Simulation summary

reaction 7/6 [Al(N(CH3)2)3]2(g) + TiI4(g) → TiAl(s) + 4/3 AlI3(g) + 7/2 HN(CH3)2(g) + 7/2 CH3NCH2(g); ωB97M-V with measured sublimation enthalpies and rev-vdW-DF2's formation energy of the solid (remark: this method missed its lab check); reaction enthalpy at 298 K 7.12 eV
the reaction WCl5(g) + 2 SiCl4(g) + 13/2 H2(g) → WSi2(s) + 13 HCl(g); CCSD(T) with measured sublimation enthalpies and rev-vdW-DF2's formation energy of the solid; reaction enthalpy at 298 K 4.62 eV
reaction MoCl5(g) + 9/2 SiH3N(CH3)2(g) → MoSi2(s) + 9/2 CH3NCH2(g) + 5/2 SiCl2(g) + 9 H2(g); ωB97M-V with measured sublimation enthalpies and rev-vdW-DF2's formation energy of the solid (remark: this method missed its lab check); reaction enthalpy at 298 K 3.21 eV
reaction Co(acac)2(g) + (CH3)3CNH2(g) → Co(s) + 2 OCHCHCO(g) + CHCNH2(g) + 3 C2H6(g), acac: acetylacetonate; ωB97M-V with measured sublimation enthalpies (remark: this method missed its lab check); reaction enthalpy at 298 K 5.45 eV
reaction Ni(dmap)2(g) + 5 AlH3(N(CH3)3)(g) → NiAl3(s) + 2 AlH2(dmap)(g) + 5 N(CH3)3(g) + 11/2 H2(g), dmap: 1-dimethylamino-2-propoxide; CCSD(T) with measured sublimation enthalpies and rev-vdW-DF2's formation energy of the solid; reaction enthalpy at 298 K -3.18 eV
reaction Ti(N(CH3)2)2Cl2(g) + 3 SiH2I2(g) → TiSi2(s) + 2 CH3NCH2(g) + SiCl2(g) + H2(g) + 6 HI(g); ωB97M-V with measured sublimation enthalpies and rev-vdW-DF2's formation energy of the solid (remark: this method missed its lab check); reaction enthalpy at 298 K 6.67 eV
reaction Ru(EtCp)2(g) + Al(C2H5)3(g) → RuAl(s) + 7/2 CH3CCH(g) + 19/4 C2H4(g); ωB97M(2) with measured sublimation enthalpies and rev-vdW-DF2's formation energy of the solid (remark: the same calculation in ωB97M-V missed its lab check); reaction enthalpy at 298 K 8.43 eV
reaction Pt(CH2CHCH2)2(g) + O3(g) → Pt(s) + 2 CH2CCH2(g) + O2(g) + H2O(g); ωB97M(2) with measured sublimation enthalpies (remark: the same calculation in ωB97M-V missed its lab check); reaction enthalpy at 298 K -2.50 eV
reaction Ru(PhEt)(chd)(g) + 37/3 O3(g) → Ru(s) + 14 CO2(g) + 9 H2O(g), PhEt: ethylbenzene, chd: 1,3-cyclohexadiene; CCSD(T) with measured sublimation enthalpies; reaction enthalpy at 298 K -100.49 eV
reaction Ni(acac)2(g) + 1/2 Si2H6(g) → NiSi(s) + 2 Hacac(g) + 1/2 H2(g), Hacac: acetylacetone (enol), acac: acetylacetonate; ωB97M-V with measured sublimation enthalpies and rev-vdW-DF2's formation energy of the solid (remark: this method missed its lab check); reaction enthalpy at 298 K -1.89 eV
the reaction Ni(iPr-dad)2(g) + 38 O3(g) → Ni(s) + 12 CO2(g) + 4 HCN(g) + 38 O2(g) + 14 H2O(g), iPr-dad: 1,4-diisopropyl-1,4-diazabutadiene; ωB97M-V with measured sublimation enthalpies (remark: this method missed its lab check); reaction enthalpy at 298 K -148.66 eV
reaction Ir(hfac)(CO)2(g) + BH3(g) → Ir(s) + BH2OC(CF3)(CHC(CF3)(O))(g) + 2 CO(g) + 1/2 H2(g), hfac: hexafluoroacetylacetonate; ωB97M(2) with measured sublimation enthalpies (remark: the same calculation in ωB97M-V missed its lab check); reaction enthalpy at 298 K -0.29 eV